Calculated properties

Br2 on unpassivated, bare Rh(111), coverage 1.01 per nm², reacted: split into 2 × Br (on Rh), 1 Br-Br bond opened | RPBE | shortest bond length between an Br atom of the adsorbate and an Rh atom of the surface: 2.57 Å